- HfAl2O5 (amorphous), one N2 molecule, static geometry at the minimum-energy site of one simulation cell, centre 2.13 Å from the closest atom of the guest-free glass, closest contact N···Al = 2.20 Å: r²SCAN+rVV10 (remark: a learned potential made the glass; bonds of the glass change; for the intact gas, which may also react with the glass) harmonic wavenumber of the guest with the glass held still (highest mode) 2520 cm-1, harmonic wavenumber of the guest with the glass held still (2nd highest mode) 390 cm-1, harmonic wavenumber of the guest with the glass held still (3rd highest mode) 370 cm-1, harmonic wavenumber of the guest with the glass held still (4th highest mode) 330 cm-1, harmonic wavenumber of the guest with the glass held still (5th highest mode) 260 cm-1, harmonic wavenumber of the guest with the glass held still (6th highest mode) 160 cm-1
- GeS2 (amorphous), one H2O molecule, TS geometry at one supercell's bottleneck, centred 1.6 Å from the nearest atom of the empty host, with a closest H–S contact of 2.27 Å: r²SCAN+rVV10 (remark: a learned potential made the glass; a lower path may be missing) harmonic wavenumber of the guest with the glass held still (highest mode) 3760 cm-1, harmonic wavenumber of the guest with the glass held still (2nd highest mode) 3650 cm-1, harmonic wavenumber of the guest with the glass held still (3rd highest mode) 1600 cm-1, harmonic wavenumber of the guest with the glass held still (4th highest mode) 390 cm-1, harmonic wavenumber of the guest with the glass held still (5th highest mode) 360 cm-1, harmonic wavenumber of the guest with the glass held still (6th highest mode) 240 cm-1
- amorphous Y2Si2O7, one H2O molecule, at one cell's lowest site, centred 2.55 Å from the nearest atom of the undisturbed glass, closest contact H to O 1.66 Å, at rest: r²SCAN+rVV10 (remark: a learned potential made the glass; for the intact gas, which may also react with the glass) harmonic wavenumber of the guest with the glass held still (highest mode) 3380 cm-1, harmonic wavenumber of the guest with the glass held still (2nd highest mode) 3110 cm-1, harmonic wavenumber of the guest with the glass held still (3rd highest mode) 1590 cm-1, harmonic wavenumber of the guest with the glass held still (4th highest mode) 910 cm-1, harmonic wavenumber of the guest with the glass held still (5th highest mode) 790 cm-1, harmonic wavenumber of the guest with the glass held still (6th highest mode) 730 cm-1